Calculated properties

We ran PBE0-D3(BJ) on r2SCAN+rVV10 geometries on the reaction Si-H + HCl → Si-Cl + H2 of one molecule with one Si-H bond in amorphous Si:H at 10 at.% H concentration (cell composition H12Si108) (one 1.49 Å Si–H bond picked for a low transition state, attacked Si bonded to H at 1.49 Å and Si at 2.34, 2.36 and 2.37 Å, leaving H bonded to 1 Si) (remark: barely checked against measurements; a learned potential made the glass; other bonds change too; probably about 0.2 eV too low, to judge by coupled cluster on molecules; the highest of 3 saddles; a higher saddle may lie on the way) and found that its activation barrier (from the molecule's lowest state beside the bond) is 1.18 eV. When the etch step H(g) → H (on the site's neighbour Si), with none of the surface's bonds parted (the first reaction of H• near the Ge-Si back bond of (*Si)GeH2(OH)) on hydrogen-terminated silicon (111) with one Si-H bond per top-layer atom (1.15 nm² slab model) is calculated with r2SCAN+rVV10 (remark: this method missed its lab check on barriers; another bond may react more easily; no saddle was found; semilocal DFT tends to lower or remove radicals' barriers; the barrier from the intact adsorbed state is unknown), the activation barrier (from the start of the path) is 0.00 eV. When the ligand transfer F* + SiF2Cl2 → Cl* + SiF3Cl, which hands Cl to a top Li atom (originally bonded to 5 F) on LiF(100) (A = 1.18 nm² per surface cell) is calculated with RPBE//r2SCAN+rVV10 (remark: r2SCAN+rVV10 missed its lab check on barriers; a lower path may exist), the activation barrier (from the adsorbed state) is 1.21 eV, the transition-state energy (relative to the separated reactants) is 1.44 eV, the reverse barrier (from the adsorbed products) is 1.21 eV and the overall barrier (largest rise from any state to a later one, desorption included) is 1.44 eV. We ran HSE06-D3(BJ)//r2SCAN+rVV10 with a ωB97M-V cluster correction on the etch step (*O)SiF3 + H2O(g) → *OH + SiF3(OH)(g) (H2O breaking the last Si-O back bond; once the site has reacted with 2 HF) on (10-10) face of α-quartz SiO2 carrying 7.6 vicinal silanol groups per nm² (1.31 nm² slab model) (remark: r2SCAN+rVV10 missed its lab check on barriers) and found that its activation barrier (from the adsorbed state) is 1.35 eV, its transition-state energy (relative to the separated reactants) is 0.67 eV and its reverse barrier (from the adsorbed products) is 1.30 eV. When the reaction H2O(g) → OH* + H* (dissociative adsorption; OH goes to the Ga atom and H to the As atom) at a threefold atom at the trench's edge and the dimer atom that it bears (bare Ga and bare As) on clean GaAs(001)-β2(2×4) (lateral cell area of 2.55 nm²) is calculated with rev-vdW-DF2//r2SCAN+rVV10 (remark: r2SCAN+rVV10 missed its lab check on barriers), the activation barrier (from the adsorbed state) is 1.21 eV, the transition-state energy (relative to the separated reactants) is 0.54 eV and the reverse barrier is 0.92 eV. When the reaction N-TiBr3* + NH3 → N-TiBr2(NH2)* + HBr (co-reactant's ligand exchange; following N-H* + TiBr4 → N-TiBr3* + HBr; the grafted Ti is bonded to one N and two NH of the surface) on TiN(111), with a full layer of NH in the places of the next N (0.93 nm² cell) is calculated with RPBE//r2SCAN+rVV10 (remark: r2SCAN+rVV10 missed its lab check on barriers; a higher saddle may lie on the way; a lower path may exist), the activation barrier (from the adsorbed state) is 1.63 eV, the transition-state energy (relative to the separated reactants) is 1.32 eV, the reverse barrier (from the adsorbed products) is 0.18 eV and the overall barrier (largest rise from any state to a later one, desorption included) is 1.63 eV. When the etch step O3(g) → O (on 3 Ta) + O2 (near the surface, with no covalent bond to it) (O3 breaking its O-O bond) on clean tantalum-terminated θ-TaN(0001) surface (A = 0.89 nm² per surface cell) is calculated with r2SCAN+rVV10 (remark: not checked against measurements; no saddle was found; the surface is metastable, as it has a lower form), the activation barrier (from the start of the path) is 0.00 eV. When the etch step *AlF + *O + HF(g) + H2O(g) → *AlF-F + *O-H + H2O(g), where F is shared with Al (HF splitting its H-F bond over AlF and O, with H2O as the proton's relay) on α-Al2O3(1-102) covered by 8.2 terminal F and 8.2 bridging F atoms per nm² (at a site with one Al that starts bonded to O at 1.83, O at 1.85, O at 1.88, O at 1.94, O at 2.00 and F at 1.93 Å, 1.22 nm² cell) is calculated with HSE06-D3(BJ)//r2SCAN+rVV10 (remark: not checked against measurements; a barrierless path may exist; a better way to the gas may need less; a higher saddle may lie on the way; no saddle was found; other bonds change too; the surface is metastable, as it has a lower form), the activation barrier (from the start of the path) is 3.50 eV. When the reaction O-ZnMe* + H2O → O-Zn(OH)* + CH4 (co-reactant's ligand exchange; following O-H* + ZnMe2 → O-ZnMe* + CH4; the grafted Zn is bonded to one O and two OH of the surface) on hydroxylated β-Ga2O3(010), with 5.8 terminal OH and 5.8 bridging OH per nm² (1.37 nm² cell) is calculated with rev-vdW-DF2//r2SCAN+rVV10 (remark: r2SCAN+rVV10 missed its lab check on barriers), the activation barrier (from the adsorbed state) is 1.14 eV, the transition-state energy (relative to the separated reactants) is 0.40 eV and the reverse barrier (from the adsorbed products) is 0.54 eV. When the reaction La-O + NH3 → La-NH2 + H-O of one molecule with one La-O bond in a-La2Hf2O7 (single 2.41 Å La–O bond, a low-TS, low-product choice, attacked La linked to 6 O, leaving O linked to 1 Hf and 2 La at angles of 86° and 117° to the bond) is calculated with PBE0-D3(BJ) on r2SCAN+rVV10 geometries (remark: barely checked against measurements; a learned potential made the glass; other bonds change too; probably about 0.2 eV too low, to judge by coupled cluster on molecules; the search is unsure in glasses with a metal; next to no barrier is left with zero-point energy), the activation barrier (from the molecule's lowest state beside the bond) is 0.16 eV. When the etch step *GaBr + HBr(g) → *GaBr-Br + H (on 1 N), where Br is shared with Ga (HBr splitting its H-Br bond; once the site has reacted with 1 HBr) on bare GaN(10-10) (0.99 nm² cell) is calculated with RPBE//r2SCAN+rVV10 (remark: not checked against measurements; a barrierless path may exist; the molecule first splits at other atoms; the saddle may be that of another motion), the activation barrier (from an intermediate) is 0.38 eV and the transition-state energy (relative to the separated reactants) is -0.08 eV. When the etch step *NH + HI(g) → I (on 1 Al) + *NH-H (HI splitting its H-I bond) on AlN(10-10) surface passivated with one fluorine atom on every top-layer aluminum and one hydrogen atom on every top-layer nitrogen (0.93 nm² slab model) is calculated with HSE06-D3(BJ)//r2SCAN+rVV10 (remark: not checked against measurements), the activation barrier (from the adsorbed state) is 2.42 eV, the transition-state energy (relative to the separated reactants) is 1.91 eV, the reverse barrier is 0.23 eV and the overall barrier (largest rise from any state to a later one) is 2.42 eV. We ran RPBE//r2SCAN+rVV10 on the etch step (*Si)SiCl3 + H(g) → *Si• + SiHCl3(g) (H• breaking the last Si-Si back bond; once the site has reacted with 2 Cl2) on Si0.5Ge0.5(100)-(2×1) with one Cl per dimer atom (starting bonds around one Si of the site, in Å: r(Si–Cl) = 2.05, 2.06 and 2.06, r(Si–Si) = 2.46, lateral cell area 1.22 nm²) (remark: r2SCAN+rVV10 missed its lab check on barriers; includes the strain of a crowded layer; one random arrangement of the alloy; semilocal DFT tends to lower or remove radicals' barriers; the saddle covers only part of the step) and found that its activation barrier (from the adsorbed state) is 0.40 eV, its transition-state energy (relative to the separated reactants) is 0.47 eV, its reverse barrier (from the adsorbed products) is 5.16 eV and its overall barrier (largest rise from any state to a later one, desorption included) is 0.47 eV. We ran ωB97M-V//r2SCAN+rVV10 with a CCSD(T) cluster correction on the reaction Ge-H* + AlMe3 → Ge-AlMe2* + CH4 (ligand exchange on a hydrogen-ended surface) on Ge(111) terminated by one H atom per outermost Ge atom (lateral cell area of 1.25 nm²) (remark: not checked against measurements) and found that its activation barrier (from the adsorbed state) is 1.07 eV, its transition-state energy (relative to the separated reactants) is 0.61 eV, its reverse barrier (from the adsorbed products) is 1.75 eV and its overall barrier (largest rise from any state to a later one, desorption included) is 1.07 eV. We ran rev-vdW-DF2//r2SCAN+rVV10 on the etch step CH3Cl(g) → CH3 (on 1 Ir) + Cl (on 3 Ir) (CH3Cl breaking its C-Cl bond) on clean Ir(111) slab (A = 1.02 nm² per surface cell) (remark: not checked against measurements; a lower path may exist) and found that its activation barrier (from the adsorbed state) is 1.21 eV, its transition-state energy (relative to the separated reactants) is 0.69 eV, its reverse barrier is 2.03 eV and its overall barrier (largest rise from any state to a later one) is 1.21 eV. When the reaction ZnEt* → Zn* + Et* (further dissociation; following ZnEt2 → ZnEt* + Et*; the grafted Zn is bonded to three Rh of the surface) on clean (111) surface of Rh (lateral cell area of 0.99 nm²) is calculated with RPBE//r2SCAN+rVV10 (remark: not checked against measurements; its electronic state is in doubt; r2SCAN+rVV10's magnetism here may be an artefact), the activation barrier is 0.82 eV and the reverse barrier is 0.20 eV. We ran PBE0-D3(BJ) on r2SCAN+rVV10 geometries on the reaction Si-O + H2 → Si-H + H-O of one molecule with one Si-O bond in amorphous MgSiO3 (at one 1.63 Å bond picked as typical, with the attacked Si bonded to 4 O, and the leaving O to 1 Si and 2 Mg at angles of 117° and 125° to the bond) (remark: barely checked against measurements; a learned potential made the glass; other bonds change too; probably about 0.2 eV too low, to judge by coupled cluster on molecules; the search is unsure in glasses with a metal; the highest of 3 saddles; includes the molecule's move from another atom, where it may react more easily; a higher saddle may lie on the way) and found that its activation barrier (from the molecule's lowest state beside the bond) is 2.07 eV. When the etch step (*N)2(*NH)SiCl + HCl(g) + H2O(g) → (*N)(*NH)SiCl2 + *NH + H2O(g) (HCl breaking the Si-N back bond (to *N), with H2O as the proton's relay) on (0001) face of beta-Si3N4 carrying 6.0 NH2 and 6.0 NH groups per square nanometer (1.50 nm² slab model) is calculated with rev-vdW-DF2//r2SCAN+rVV10 (remark: r2SCAN+rVV10 missed its lab check on barriers; a higher saddle may lie on the way; a proton is already shared or passed in the adsorbed state), the activation barrier (from the adsorbed state) is 3.04 eV. When the reaction NH3(g) → NH2* + H* (dissociative adsorption; NH2 goes to the In atom and H to the As atom) at two bonded surface atoms (bare In and bare As) on clean (110) surface of InAs (lateral cell area of 1.57 nm²) is calculated with HSE06-D3(BJ)//r2SCAN+rVV10 (remark: r2SCAN+rVV10 missed its lab check on barriers), the activation barrier (from the adsorbed state) is 2.23 eV, the transition-state energy (relative to the separated reactants) is 1.07 eV and the reverse barrier is 0.49 eV. When the reaction Ga (second layer) + Si (top layer) → Ga (top layer) + Si (second layer) (direct exchange between the top two layers; the two bonded atoms swap places directly, with no adatom or vacancy to help) on clean silicon (001) 2×1 surface under an equibiaxial in-plane strain of −3.0% (lateral cell area of 2.22 nm²) is calculated with HSE06-D3(BJ)//r2SCAN+rVV10 (remark: not checked against measurements; its electronic state is in doubt; the reference surface relaxed to a lower form), the activation barrier is 1.03 eV. When the ligand transfer O* + MoF6 → O-MoF5* + F*, which hands F to a top Sn atom (originally bonded to 5 O) on bare rutile SnO2(110) (1.29 nm² cell) is calculated with r2SCAN+rVV10 (remark: not checked against measurements; a higher saddle may lie on the way; sensitive to the slab's thickness; the saddle may be that of another motion), the activation barrier (from the adsorbed state) is 0.04 eV, the transition-state energy (relative to the separated reactants) is -1.70 eV, the reverse barrier is 0.36 eV and the overall barrier (largest rise from any state to a later one) is 0.04 eV. When the etch step Br2(g) → Br (on 1 S) + Br (on 2 Zn) (Br2 breaking its Br-Br bond) on bare zinc-blende ZnS(110) (1.22 nm² cell) is calculated with HSE06-D3(BJ)//r2SCAN+rVV10 (remark: not checked against measurements; a lower path may exist), the activation barrier (from the adsorbed state) is 0.31 eV, the transition-state energy (relative to the separated reactants) is -0.54 eV and the reverse barrier is 0.04 eV. We ran HSE06-D3(BJ)//r2SCAN+rVV10 on the reaction NH3(g) → NH2* + H* (dissociative adsorption) at the two atoms of one dimer (bare C and bare C) on otherwise H-covered diamond(001)-2×1 (1.01 nm² cell) (remark: r2SCAN+rVV10 missed its lab check on barriers) and found that its activation barrier (from the adsorbed state) is 0.61 eV, its transition-state energy (relative to the separated reactants) is 0.38 eV and its reverse barrier is 3.37 eV. When the etch step *HfBr + HBr(g) → *HfBr-Br + H (on 1 O), where Br is shared with Hf (HBr splitting its H-Br bond; once the site has reacted with 1 HBr) on bare monoclinic HfO2(-111) (1.31 nm² cell) is calculated with RPBE//r2SCAN+rVV10 (remark: not checked against measurements; the saddle may be that of another motion), the activation barrier (from an intermediate) is 0.37 eV and the transition-state energy (relative to the separated reactants) is 0.12 eV.